DFT results

Task: estimate the r2SCAN result for Nb2SnC MAX phase (space group P63/mmc).
Answer: Nb 4d projected DOS at the Fermi level (states/eV per Nb atom) 0.62, Sn 5s projected DOS at the Fermi level (states/eV per Sn atom) 0.045, Sn 5p projected DOS at the Fermi level (states/eV per Sn atom) 0.20 and C 2p projected DOS at the Fermi level (states/eV per C atom) 0.095

Task: estimate the r2SCAN result for TaIrCuGa (space group F-43m).
Answer: energy above hull (E_hull) 78 meV per atom, atomization energy per atom 5.84 eV/atom, crystal density 14.43 g/cm3 and formation energy per atom including spin-orbit coupling -0.383 eV/atom